Computed values

## Ba3As2 in P-3m1
DD-RSH-CAM results
calculated band gap E_g: 0.97 eV

## SrV2PdO8 in P-3
LC-ωPBE results
calculated minimum direct band gap: 9.020 eV